First-principles data

Calculations on the aqueous reaction HF + H15FOSi10 (SMILES O[Si]1(F)[SiH]2[SiH2][SiH]3[SiH2][SiH]([SiH2]2)[SiH2][SiH]1[SiH2]3) → H16F2OSi10 (SMILES O[Si](F)(F)[SiH]1[SiH2][SiH]2[SiH2][SiH2][SiH2][SiH]([SiH2]2)[SiH2]1) (in pure water, 1 M undissociated molecules, continuum solvation only) with r²SCAN-D4/SMD//B3LYP-D4 (remark: checked against only a few measurements; the continuum hydrates HF too weakly) yield a free-energy change ΔG from reactants to products at 25 °C of -106.1 kJ mol⁻¹.
Calculations on one HF molecule in amorphous SiO2 (at one cell's bottleneck, in a ring of 9 Si and 9 O atoms, centred 2.19 Å from the nearest atom of the undisturbed glass, closest contact H to O 1.76 Å) with r²SCAN+rVV10 (remark: a learned potential made the glass) yield a jump length across the barrier of 4.6 Å, a max. net displacement of a matrix atom in the diffusion jump of 0.1 Å, a migration energy E_m for that individual jump from its shallower side, computed with coarser settings of 0.45 eV and a single-hop migration barrier from the deeper site (coarser settings) of 0.60 eV.
With LAK on r²SCAN geometries, we obtain for a Zn atom (bonded to 5 O; 2.72 Å from the defect) at interstitial H (charge -1; as a hydroxyl; nearest metals Zn at 2.4 Å, In at 2.7 Å, Ga at 2.7 Å, Zn at 2.7 Å and In at 2.8 Å) in amorphous In-Ga-Zn oxide (In:Ga:Zn = 1:3:2) (remark: such values missed their lab check; a learned potential made the glass; metals trap two of the electrons, and in HSE06 such forms are almost never as stable as charge +1; includes a lasting rearrangement of the glass) a ⁶⁷Zn quadrupolar coupling constant C_Q of -27.5 MHz.
With r²SCAN, we obtain for an O atom (neighbours Zn at 1.90 Å (which has 4 O), Zn at 1.97 Å (5 O), In at 2.11 Å (6 O), Zn at 2.26 Å (5 O)) in a-InGaZnO4 (non-defective cell, melt-quench realization 3) (remark: not checked against measurements; a learned potential made the glass) an initial-state O 1s binding energy relative to the average for oxygen in the defect-free film of -0.65 eV.
With r²SCAN, we obtain for P21/c ZrO2 with 6.25% of the cations replaced by Ti (in-plane lattice fixed to the polar phase's (001) plane at +1% biaxial strain, most stable orientation of this phase, one Zr30Ti2O64 special quasirandom structure) (remark: not checked against measurements) an energy above the polar Pca2_1 film of -39.8 meV per formula unit.
With HSE06 on r²SCAN+rVV10 geometries, we obtain for an unsupported (001) slab of rutile SnO2 (space group P42/mnm) containing 5 cation layers (clean surface) (remark: this method missed its lab check; the k-mesh can miss a band edge) an ionization energy from the bulk VBM averaged over both surfaces of 7.52 eV.
Calculations on the gas-phase dissociative ionization e⁻ + SiH3(OPh) → SiH2(OPh)⁺ + H + 2 e⁻ with ωB97M-V//ωB97X-D3(BJ) (remark: not checked against measurements) yield a 0 K thermochemical limit for the reaction of 10.88 eV.
Calculations on the reaction AlH(N(CH3)2)2* → AlH(N(CH3)2)* + N(CH3)2* on Al/Co-terminated CoAl(110) with RPBE//rev-vdW-DF2 yield a forward activation barrier from the adsorbed reactant of 0.58 eV and an energy of the activated complex relative to the reactant in the gas phase of -1.24 eV.
Calculations on (110) cleavage of tetragonal MoSi2 in No. 139 (C11b phase, cleavage at an interlayer spacing of 2.26 Å, mixed Mo/Si termination on both faces) with r²SCAN yield a cohesive stress at a rigid separation of 0.15 Å of 20.4 GPa, a cohesive stress at a rigid separation of 0.3 Å of 31.0 GPa, a cohesive stress at a rigid separation of 0.45 Å of 35.2 GPa, a cohesive stress at a rigid separation of 0.53 Å of 35.8 GPa, a cohesive stress at a rigid separation of 0.6 Å of 35.5 GPa and a cohesive stress at a rigid separation of 0.8 Å of 32.3 GPa.
Calculations on Ge–H bond oxidation in GeH(GeH3)2-H (Ge cluster model) by aqueous HO2⁻ (oxidation by a one-step mechanism, 1 mol dm⁻³ etchant, 6 explicit water molecules added) with r²SCAN-D4/SMD//B3LYP-D4 (remark: this method missed its lab check; ωB97M-V's barriers for Ge and SiGe are far above those from measured etch rates) yield a Δ‡G at 25 °C (greatest increase from the reactants or any preceding local minimum) of 75.5 kJ mol⁻¹ and a log10 of the pseudo-first-order Eyring rate constant per bond in s⁻¹ at 25 °C and 1 mol/L etchant of -0.4.
With ωB97M-V//ωB97X-D3(BJ), we obtain for the gas-phase dissociation Hacnac⁺ → CH3NHC(CH)CH3 + CH3CO⁺ (parent molecule: 4-methylamino-3-penten-2-one) (remark: not checked against measurements) a dissociation energy (T = 0 K) of 3.94 eV.
With HSE06 ΔSCF on r²SCAN+rVV10 geometries, we obtain for a C atom (bonded to 3 H and N; C-N 1.48 Å; one of 5 alike) of intact adsorbed HfCp(NMe2)3 on pristine p(2×2)-reconstructed Si(100) with buckled dimers (coverage 0.85 × 10¹⁴ cm⁻²) (remark: its lab check passed, but had no case like this; partly dissociated, with a bond stretched by over 18%) a C 1s BE (vs. E_vac of the adsorbate-free surface, one-point calibration to experiment) of 291.16 eV.
Calculations on the antiphase boundary on (110) in AlAs in F-43m (after sliding sideways from the ideal structure, under 3% compressive strain along the plane's normal, counting the work against that constant stress) with LDA on r²SCAN geometries (remark: not checked against measurements) yield a fault energy per unit area of 927 mJ/m².
With r²SCAN, we obtain for orthorhombic NiSi in No. 62 (structure type MnP, lattice parameters b < a < c, [110] tensile test under uniaxial stress conditions) (remark: the structure may change to another form before the highest stress) a relative change in volume ΔV/V_0 under 12.8% tensile strain of 5.4 %, a relative change in volume ΔV/V_0 under 13.1% tensile strain of 5.5 %, a relative change in volume ΔV/V_0 under 13.8% tensile strain of 5.8 %, a relative change in volume ΔV/V_0 under 15% tensile strain of 6.4 % and a relative change in volume ΔV/V_0 under 17.5% tensile strain of 7.6 %.
With HSE06 on r²SCAN geometries, we obtain for an O atom (bonded to 3 In and 1 Ga; 3.52 Å from the defect) at an O vacancy (charge 0; the missing O was bonded to 1 In and 2 Ga; nearest metals Ga at 2.0 Å, In at 2.0 Å, Ga at 2.7 Å, Ga at 3.2 Å and In at 3.5 Å) in amorphous indium-gallium oxide (3:1 In:Ga) (remark: such values missed their lab check; a learned potential made the glass) a C_Q(¹⁷O) of -2.59 MHz.
Calculations on a Ti monovacancy (V_Ti) in rutile (TiO2) (charge -3, spin 1/2, about C1 symmetry, nucleus: Ti with 6 O at 1.75 to 2.14 Å, 1.98 Å from the atom with the most spin) with HSE06 (remark: this charge is never the stable one) yield a ⁴⁷Ti isotropic hyperfine coupling constant of 4.35 MHz, a ⁴⁷Ti anisotropic hyperfine coupling b (A∥ = a + 2b) of 0.22 MHz, a spin density integrated over the atom's Voronoi cell of -0.024 electrons, a PAW-sphere s spin population of the atom of -0.002 electrons, a local p-channel spin population (PAW-sphere projection) of -0.003 electrons and a d-orbital spin population in the atom's PAW sphere of -0.025 electrons.
With HSE06+rVV10 on r²SCAN+rVV10 geometries, we obtain for one sodium atom on an unsupported 1T-PtSe2 monolayer with two selenium vacancies, one on each side, at the closest possible distance (adsorption site, 46-atom periodic sheet) a highest occupied molecular orbital (HOMO) energy with respect to the vacuum on the atom's side of the sheet of -5.09 eV and a LUMO level, with the atom-side vacuum level as zero of -4.13 eV.
Calculations on the gas-phase dissociation PdCpF → PdF + Cp with PBE0-D3(BJ)//ωB97X-D3(BJ) (remark: not checked against measurements; a ground state's spin is unsure) yield a bond dissociation energy (BDE) at 0 K of 2.28 eV.
With GGA-PBEsol, we obtain for Ca at the Zn position (Ca_Zn) in wurtzite ZnO (neutral charge state) a Ca–O distance to the 3 nearest O neighbors of 2.17 Å, a radial force constant k_r between Ca and each of its 3 nearest O neighbours of 7.0 eV/Å², a distance between Ca and its 4th closest O neighbour of 2.20 Å and a bond-stretching force constant k between Ca and its 4th closest O atom of 6.0 eV/Å².
Calculations on the CoSi(100) slab with one I atom substituted at the Si site 0.6 Å below its Co/Si-terminated surface (off-site relaxation of I) with RPBE on rescaled rev-vdW-DF2 geometries (remark: the same calculation in rev-vdW-DF2 missed its lab check on pure metals) yield a segregation energy relative to the equivalent site 4.4 Å below the surface (negative if this site is favored) of -4.96 eV.
With LDA, we obtain for antipolar orthorhombic (Pbca) Hf0.5Zr0.5O2 with Al on 6.25% of the cation sites, Y on 6.25% of the cation sites and compensating vacancies on 3.12% of the O sites (stress-free, one quasi-random Hf14Zr14Al2Y2O62 cell) (remark: not checked against measurements) an E − E_Pca2_1 of -17.5 meV per formula unit.
Calculations on cleavage of the GaCl2–GeH3 bond in gas-phase Ga(GeH3)Cl2 with B2GP-PLYP-D3(BJ)//ωB97X-D3(BJ) (remark: not checked against measurements) yield a bond dissociation energy (BDE) at 0 K of 2.90 eV.
Calculations on a HfSiO4/Si(001) stack (interface 1, the upper (001) face of Si against HfSiO4) with TASK (remark: one small model of the interface; the same calculation in HSE06 missed its lab check) yield a valence band offset, E_VBM(Si) − E_VBM(a-HfSiO4) of 2.50 eV and an electron barrier height from the Si CBM to the amorphous HfSiO4 CBM of 2.21 eV.
With r²SCAN+rVV10, we obtain for the reaction Si-N + HF → Si-F + H-N of one molecule with one Si-N bond in silicon-rich hydrogenated amorphous silicon nitride (SiN:H) with 13% H (modelled as Si52N56H16) (at one 1.79 Å bond picked for a low product, with the attacked Si bonded to 3 N and 1 Si, and the leaving N to 3 Si at angles of 111° and 128° to the bond) (remark: this method missed its lab check on reaction energies; the glass is a bond-switching model) an energy of reaction from the separated gas molecule and glass, negative when energetically favored of -1.91 eV.